{"formula": "interstitial O near the interface of amorphous Al2O3 on amorphous In3GaZn2O8", "case": "1.3 Å into the amorphous Al2O3 from interface 1, bonded to 2 O at charge +2, bonded to 3 Al at charge -2", "xc": "HISS", "remark": "one site in one model; includes a wider rearrangement of the stack; the defect moves or rebonds away from this site; not converged with the cell's size; its depth differs with its charge; the same calculation in HSE06 missed its lab check", "trap energy ET − EV for the 0/-2 transition, with respect to the a-In₃GaZn₂O₈ valence band [eV]": 2.34}